Computed values

A Ga atom (neighbours O at 1.86, 1.88 and 1.88 Å; H at 1.57 Å; nearest metal Zn at 2.96 Å; 1.57 Å from the defect) at an O vacancy holding one H (charge 0; as H on metal; the missing O was bonded to 2 Ga and 2 Zn; nearest metals Ga at 1.7 Å, Zn at 2.5 Å, Ga at 2.9 Å, In at 3.3 Å and Zn at 3.5 Å) in low-density amorphous structure of InGaZnO$_{4}$ at 5.24 grams per cubic centimetre was studied in HSE06 on r2SCAN geometries (remark: not checked against measurements; a learned potential made the glass; this method's Ga and In couplings were 30 to 70% too small in two measured radicals; the isotropic part lacks core polarization; this form is never the stable one in HSE06), where its A$_{iso}$(⁶⁹Ga) equals 54.6 MHz, its smallest-magnitude principal component of the ⁶⁹Ga HFC tensor equals 51.7 MHz, its intermediate-magnitude ⁶⁹Ga A-tensor principal component equals 51.9 MHz and its largest-magnitude principal component of the gallium-69 hyperfine interaction equals 60.3 MHz.